Computed values

| formula | case | method | remark | result |
|---|---|---|---|---|
| the reaction cyclo[C(CH2CH3)CH2CH2CH2CH2]* → cyclo[C(CH2CH3)CH2CH2CH2CH]* + H* on Al/Co-terminated CoAl(110) | - | rev-vdW-DF2 | this method missed its lab check; no saddle, as the path falls straight to the products | E$_{max}$(proposed path) − E(adsorbed reactant) 0.01 eV |
| *O$_{3}$ → *O$_{2}$ + *O over Rh(211) | - | rev-vdW-DF2 | this method missed its lab check; it probably has a faster way to split; no saddle, as the path falls straight to the products | E$_{max}$(proposed path) − E(adsorbed reactant) 0.03 eV; energy of the highest point on the proposed path relative to the gas-phase reactant -3.02 eV |
| reaction Al(EtCp)I* → Al(EtCp)* + I* on Al/Ir-terminated IrAl(110) | - | rev-vdW-DF2 | this method missed its lab check; the barrier may be far too high, as the path may not begin at the reactant's lowest pose; no saddle, as the path falls straight to the products | E$_{max}$(proposed path) − E(adsorbed reactant) 0.55 eV |
| the reaction Ta(N(CH3)2)5* → Ta(N(CH3)2)4* + N(CH3)2* on N-terminated ε-TaN(10-11) | - | RPBE//rev-vdW-DF2 | no saddle, as the path falls straight to the products; the reactant is unbound in this method, so this means little | E$_{max}$(proposed path) − E(adsorbed reactant) 0.09 eV |
| *WOCl$_{4}$ → *WOCl$_{3}$ + *Cl over W(110) | - | optB88-vdW//rev-vdW-DF2 | the same calculation in rev-vdW-DF2 missed its lab check; it probably has a faster way to split; no saddle, as the path falls straight to the products; the top lies below the separated reactants or products | E$_{max}$(proposed path) − E(adsorbed reactant) -0.02 eV; energy of the highest point on the proposed path relative to the gas-phase reactant -4.67 eV |
| reaction Mo(PhEt)* → Mo* + PhEt* on Mo(111) | PhEt: ethylbenzene | RPBE//rev-vdW-DF2 | no saddle, as the path falls straight to the products | E$_{max}$(proposed path) − E(adsorbed reactant) 1.25 eV |
| the reaction Al(C2H5)2(Cp)* → Al(C2H5)2* + (Cp)* on Al/Ni-terminated NiAl(110) | - | rev-vdW-DF2 | this method missed its lab check; no saddle was found on the path | E$_{max}$(proposed path) − E(adsorbed reactant) 0.12 eV; energy of the highest point on the proposed path relative to the gas-phase reactant -1.24 eV |
| elementary step *Ir(hfac)(CO) → *Ir(CO) + *hfac over Ir(211) | hfac: hexafluoroacetylacetonate | rev-vdW-DF2 | this method missed its lab check; no saddle was found on the path | E$_{max}$(proposed path) − E(adsorbed reactant) 0.26 eV |
| SiIOH(ads) → OH(ads) + SiI(ads) on Si-terminated t-MoSi$_{2}$(112) | - | rev-vdW-DF2 | this method missed its lab check; no saddle, as the path falls straight to the products; further bonds break past the saddle | E$_{max}$(proposed path) − E(adsorbed reactant) 0.09 eV |
| elementary step SiH$_{2}$SiH$_{2}$_ad → 2 SiH$_{2}$_ad on Si-terminated CoSi$_{2}$(111) | - | RPBE//rev-vdW-DF2 | a bond is so stretched that an adsorbate may be little more than its pieces; no saddle was found on the path | E$_{max}$(proposed path) − E(adsorbed reactant) 0.03 eV |
| the reaction RuCl* → Ru* + Cl* on Ru(0001) precovered with 11.8 O per nm² | 1.02 nm² cell | optB88-vdW//rev-vdW-DF2 | the same calculation in rev-vdW-DF2 missed its lab check on clean surfaces' barriers; the layer rearranges into a higher form than its reference, and a lower one may exist; no saddle, and the path may rise further; the top lies below the separated reactants or products | E$_{max}$(proposed path) − E(adsorbed reactant) 0.57 eV; energy of the highest point on the proposed reaction path with respect to the isolated adsorbed products -0.04 eV |
| HfSi(210) surface reaction SiIN(CH$_{3}$)$_{2}$* → SiN(CH$_{3}$)$_{2}$* + I* (Si-terminated slab, cell edges b < c < a) | - | r²SCAN+rVV10//rev-vdW-DF2 | the same calculation in rev-vdW-DF2 missed its lab check; no saddle was found on the path | E$_{max}$(proposed path) − E(adsorbed reactant) 0.15 eV |
| the reaction Ti(N(CH3)2)2(NH)Cl* → Ti(N(CH3)2)2(HCl)N* on N/Ti-terminated TiN(100) | - | RPBE//rev-vdW-DF2 | probably too high; no saddle, and the path may rise further; the top lies below the separated reactants or products | E$_{max}$(proposed path) − E(adsorbed reactant) 2.12 eV |
| I atom transfer from adsorbed SiH$_{2}$I to the Si-terminated (112) surface of tetragonal WSi$_{2}$, leaving SiH$_{2}$* | - | optB88-vdW//rev-vdW-DF2 | the same calculation in rev-vdW-DF2 missed its lab check; no saddle, as the path falls straight to the products | E$_{max}$(proposed path) − E(adsorbed reactant) 0.19 eV |
| dissociation of adsorbed SiH$_{3}$N(CH$_{3}$)$_{2}$ into SiH$_{2}$N(CH$_{3}$)$_{2}$* and H* on Si-terminated Mo$_{5}$Si$_{3}$(110) | - | rev-vdW-DF2 | this method missed its lab check; no saddle was found on the path | E$_{max}$(proposed path) − E(adsorbed reactant) 0.00 eV; energy of the highest point on the proposed path relative to the gas-phase reactant -1.50 eV |
| surface reaction SiH$_{2}$* → SiH* + H* on the Si-terminated IrSi(011) surface (axes b < a < c) | - | optB88-vdW//rev-vdW-DF2 | the same calculation in rev-vdW-DF2 missed its lab check; no saddle, as the path falls straight to the products | E$_{max}$(proposed path) − E(adsorbed reactant) 0.55 eV |
| bond-breaking step that turns adsorbed SiHF$_{2}$ into adsorbed SiF$_{2}$ plus hydrogen adatom on Co/Si-terminated CoSi(100) | - | rev-vdW-DF2 | this method missed its lab check; a stray imaginary mode, so a lower structure may lie near; no saddle was found on the path; the top lies below the separated reactants or products | E$_{max}$(proposed path) − E(adsorbed reactant) 0.18 eV |
| Ni(CO)$_{4}$* → Ni(CO)$_{3}$* + CO* on Ni/Si-terminated NiSi(111) with 5.2 Si/nm² preadsorbed | slab cell with a surface area of 1.16 nm² | RPBE//rev-vdW-DF2 | the surface itself rearranges; an adsorbed state may be short-lived; the barrier may be far too high, as the top wasn't joined to the reactant; no saddle, as the path falls straight to the products; the reactant is unbound in this method, so this means little; the top lies below the separated reactants or products | E$_{max}$(proposed path) − E(adsorbed reactant) -0.79 eV |
| reaction Al(CH3CH(CH2)CH3)2(CH3)* → Al(CH3CH(CH2)CH3)2* + CH3* on Al-terminated Al3Ti(110) | - | r²SCAN+rVV10//rev-vdW-DF2 | the same calculation in rev-vdW-DF2 missed its lab check; no saddle, as the path falls straight to the products; further bonds break past the saddle; the top lies below the separated reactants or products | E$_{max}$(proposed path) − E(adsorbed reactant) -0.01 eV; energy of the highest point on the proposed path relative to the gas-phase reactant -1.12 eV |
| the reaction Ru(EtCp)* → Ru* + (EtCp)* on Al-terminated RuAl(100) | - | optB88-vdW//rev-vdW-DF2 | the same calculation in rev-vdW-DF2 missed its lab check; no saddle, and the path may rise further | E$_{max}$(proposed path) − E(adsorbed reactant) 1.54 eV |
| the reaction Mo(CO)2* → Mo(CO)* + CO* on Si-terminated Mo3Si(110) | - | r²SCAN+rVV10//rev-vdW-DF2 | the same calculation in rev-vdW-DF2 missed its lab check; no saddle, as the path falls straight to the products | E$_{max}$(proposed path) − E(adsorbed reactant) 0.45 eV |
| the reaction SiH2N(C(CH3)(NCH3))(CH3)* → SiHN(C(CH3)(NCH3))(CH3)* + H* on Sc/Si-terminated ScSi(010) (axes c < a < b) | - | rev-vdW-DF2 | this method missed its lab check; the program warned about an electronic state; no saddle, as the path falls straight to the products | E$_{max}$(proposed path) − E(adsorbed reactant) 0.44 eV |
| elementary step *SiFI → *SiF + *I on the Si/Ti-terminated (131) facet of TiSi$_{2}$ (C54 structure, a < b < c) | - | rev-vdW-DF2 | this method missed its lab check; no saddle was found on the path | E$_{max}$(proposed path) − E(adsorbed reactant) 0.08 eV |
| SiFI$_{2}$_ad → SiFI_ad + I_ad on RhSi(011) (MnP-type, Si-terminated, axes b < a < c) | - | optB88-vdW//rev-vdW-DF2 | the same calculation in rev-vdW-DF2 missed its lab check; no saddle was found on the path | E$_{max}$(proposed path) − E(adsorbed reactant) 0.00 eV |
| scission of surface-bound Al(CH$_{3}$)Cl into surface-bound AlCl and CH$_{3}$ on Co(0001) | - | rev-vdW-DF2 | this method missed its lab check; no saddle, as the path falls straight to the products | E$_{max}$(proposed path) − E(adsorbed reactant) 0.19 eV |
| scission of SiI$_{3}$* into SiI$_{2}$* and I* on the (100) face of the δ phase of Ni$_{2}$Si terminated by Ni (axes b < a < c) | - | r²SCAN+rVV10//rev-vdW-DF2 | the same calculation in rev-vdW-DF2 missed its lab check; no saddle was found on the path | E$_{max}$(proposed path) − E(adsorbed reactant) 0.00 eV |
| TiSi(210) surface reaction SiClI$_{3}$* → SiI$_{3}$* + Cl* (Si-terminated slab, cell edges b < c < a) | - | rev-vdW-DF2 | this method missed its lab check; an adsorbate has partly split; an earlier saddle may be higher; it probably has a faster way to split; no saddle was found on the path | E$_{max}$(proposed path) − E(adsorbed reactant) 0.01 eV |
| the reaction O3* → O2* + O* on Ni(111) | - | RPBE//rev-vdW-DF2 | a stray imaginary mode, so a lower structure may lie near; it probably has a faster way to split; no saddle, as the path falls straight to the products | E$_{max}$(proposed path) − E(adsorbed reactant) 0.25 eV |
| the reaction SiFI* → SiF* + I* on Si-terminated NiSi2(111) | - | optB88-vdW//rev-vdW-DF2 | the same calculation in rev-vdW-DF2 missed its lab check; no saddle, as the path falls straight to the products; the top lies below the separated reactants or products | E$_{max}$(proposed path) − E(adsorbed reactant) -0.01 eV |
| *Al(CH$_{3}$CH(CH$_{2}$)CH$_{3}$)2Br → *Al(CH$_{3}$CH(CH$_{2}$)CH$_{3}$)2 + *Br on Al$_{3}$Sc(111) (Al/Sc termination) | - | RPBE//rev-vdW-DF2 | no saddle, as the path falls straight to the products | E$_{max}$(proposed path) − E(adsorbed reactant) 0.01 eV; energy of the highest point on the proposed path relative to the gas-phase reactant -0.29 eV |
| reaction Al(Me-amd)(CH3)2* → Al(Me-amd)(CH3)* + CH3* on Al-terminated θ-CuAl2(001) | Me-amd: N,N'-dimethylacetamidinate | r²SCAN+rVV10//rev-vdW-DF2 | the same calculation in rev-vdW-DF2 missed its lab check; no saddle, as the path falls straight to the products | E$_{max}$(proposed path) − E(adsorbed reactant) 0.21 eV; energy of the highest point on the proposed path relative to the gas-phase reactant -1.78 eV |
| surface reaction Mo(NH)Cl3(ads) → Mo(HCl)NCl2(ads) on Mo/N-terminated β-Mo2N(001) | - | RPBE//rev-vdW-DF2 | the program warned about an electronic state; no saddle was found on the path; the top lies below the separated reactants or products | E$_{max}$(proposed path) − E(adsorbed reactant) 1.79 eV |